Computed values

hexagonal Nb<sub>4</sub>C<sub>2</sub>SiSn (P-6m2), Si<sub>Sn</sub><sup>0</sup> defect, pure-element reservoirs, 32-atom supercell by MS-B86bl (remark: doubtful: it includes the strain energy of another functional's geometry) => formation enthalpy 0.2 eV
monoclinic In<sub>3</sub>Ga<sub>2</sub>As<sub>2</sub>PSb<sub>2</sub> (C2) by hybrid DFT (HSE06) (remark: doubtful: it includes the strain energy of another functional's geometry) => enthalpy of mixing ΔH<sub>mix</sub> from the I-4m2 end members In<sub>3</sub>Ga<sub>2</sub>As<sub>3</sub>Sb<sub>2</sub> and In<sub>3</sub>Ga<sub>2</sub>P<sub>3</sub>Sb<sub>2</sub> 1.189 meV/atom
tetragonal CdSn<sub>2</sub>Te<sub>3</sub> (I4/mmm), Bi<sub>Sn</sub> defect, on 1 of 10 sublattice sites by hybrid DFT (HSE06) => average DOS within approximately ±0.4 eV of the Fermi level 0.147 states/eV per atom
orthorhombic CaAl<sub>2</sub>Te<sub>4</sub> (Cccm) by hybrid DFT (HSE06) => calculated largest energy gap near the Fermi level 2.106 eV, calculated E<sub>gap</sub> (HOMO-LUMO) 2.106 eV
Mg2Zn3Se2Te3 (R3m), (11-20) surface, 8.5 Å film by DFT (PBEsol) => ionization energy 5.5 eV
SrIr2Si2 (I4/mmm), (100) surface, 8.2 Å film by DFT (PBEsol) => surface energy σ 1.8 J/m²
orthorhombic SrCuO<sub>2</sub> (Cmcm) by hybrid DFT (HSE06) (remark: doubtful: the k-points may have missed a band edge, or a crossing of bands) => average DOS within approximately ±0.4 eV of the Fermi level 0.101 states/eV per atom
orthorhombic LaNiAuSn<sub>2</sub> (Cmme), Bi<sub>Sn</sub> defect (5-fold site), on 1 of 12 sublattice sites by HSE12 => average DOS within approximately ±0.4 eV of the Fermi level 0.287 states/eV per atom